Computed values

a freestanding (100)-oriented tetragonal Hf0.5Zr0.5O2 (P42/nmc) thin film with a thickness of 8 cation layers (cations ordered in alternating Hf and Zr planes, 1 NH3 added to each face of the 37 Å² surface cell, Miller indices for a 3.6 × 3.6 × 5.2 Å cell) was studied in r²SCAN+rVV10 (remark: not checked against measurements; it may have no barrier to the lower form; only metastable), where its relative change in interlayer spacing from the bulk value for cation layers 1 and 2 (layer 1 at the surface, mean of the two faces) equals -20.4 %, its relative change in interlayer spacing from the bulk value for cation layers 2 and 3 (layer 1 at the surface, mean of the two faces) equals 15.6 %, its relative change in interlayer spacing from the bulk value for cation layers 3 and 4 (layer 1 at the surface, mean of the two faces) equals -9.5 % and its relative change in interlayer spacing from the bulk value for cation layers 4 and 5 (layer 1 at the surface, mean of the two faces) equals 9.3 %.

a free-standing brookite TiO2 nanosheet with (210) faces and 4 cation layers (indexed in a 9.2 × 5.4 × 5.1 Å basis, double-sided H2O adsorption, 7 per side per 73 Å² cell) was studied in r²SCAN+rVV10 (remark: not checked against measurements), where its relative change in interlayer spacing from the bulk value for cation layers 1 and 2 (layer 1 at the surface, mean of the two faces) equals -0.1 % and its relative change in interlayer spacing from the bulk value for cation layers 2 and 3 (layer 1 at the surface, mean of the two faces) equals -0.1 %.

an unsupported ultrathin film of alpha-phase Al2O3 (corundum, R-3c) consisting of 12 cation layers parallel to (10-10) (orientation given for a 4.8 × 4.8 × 13.0 Å bulk cell, top and bottom each with 2 × (O exchanged for 2 Cl) per 62 Å²) was studied in r²SCAN+rVV10 (remark: not checked against measurements), where its relative change in interlayer spacing from the bulk value for cation layers 1 and 2 (layer 1 at the surface, mean of the two faces) equals 9.3 %, its relative change in interlayer spacing from the bulk value for cation layers 2 and 3 (layer 1 at the surface, mean of the two faces) equals 1.1 %, its relative change in interlayer spacing from the bulk value for cation layers 3 and 4 (layer 1 at the surface, mean of the two faces) equals -0.6 %, its relative change in interlayer spacing from the bulk value for cation layers 4 and 5 (layer 1 at the surface, mean of the two faces) equals 0.8 %, its relative change in interlayer spacing from the bulk value for cation layers 5 and 6 (layer 1 at the surface, mean of the two faces) equals -0.6 % and its relative change in interlayer spacing from the bulk value for cation layers 6 and 7 (layer 1 at the surface, mean of the two faces) equals 0.5 %.

a free-standing (10-10) film of hexagonal La2O3, space group P-3m1, 8 cation layers thick (indexing cell: 3.9 × 3.9 × 6.1 Å, adsorbates: none) was studied in r²SCAN+rVV10 (remark: this method missed its lab check), where its relative change in interlayer spacing from the bulk value for cation layers 1 and 2 (layer 1 at the face with the higher vacuum level) equals -1.6 %, its relative change in interlayer spacing from the bulk value for cation layers 2 and 3 (layer 1 at the face with the higher vacuum level) equals 1.1 %, its relative change in interlayer spacing from the bulk value for cation layers 3 and 4 (layer 1 at the face with the higher vacuum level) equals 0.0 %, its relative change in interlayer spacing from the bulk value for cation layers 4 and 5 (layer 1 at the face with the higher vacuum level) equals 0.2 %, its relative change in interlayer spacing from the bulk value for cation layers 5 and 6 (layer 1 at the face with the higher vacuum level) equals 0.0 % and its relative change in interlayer spacing from the bulk value for cation layers 6 and 7 (layer 1 at the face with the higher vacuum level) equals 1.1 %.

Within r²SCAN+rVV10, a freestanding (0001)-oriented film of wurtzite GaN (P63mc, 6 cation layers thick) (2×2 supercell, 1 N³⁻ per 35 Å² cell moved from the −P face to the +P face) (remark: not checked against measurements) is found to have a (d_1,2 − d_bulk)/d_bulk for cation planes numbered from the +P face of 0.6 %, a (d_2,3 − d_bulk)/d_bulk for cation planes numbered from the +P face of 0.0 %, a (d_3,4 − d_bulk)/d_bulk for cation planes numbered from the +P face of -0.1 %, a (d_4,5 − d_bulk)/d_bulk for cation planes numbered from the +P face of -0.1 % and a (d_5,6 − d_bulk)/d_bulk for cation planes numbered from the +P face of -0.1 %.

a slab model of the orthorhombic Pca21 HfO2 (001) surface (free-standing, 2 cation layers) (bulk P ∥ c, 1×2 cell, 1 × (O²⁻ addition at the +P face, O²⁻ removal at the −P face) per 52 Å² cell, ±P as cut) was studied in r²SCAN+rVV10 (remark: not checked against measurements; the film left that phase as it relaxed, and what it became depends on the search), where its (d_1,2 − d_bulk)/d_bulk for cation planes numbered from the +P face equals -10.6 %.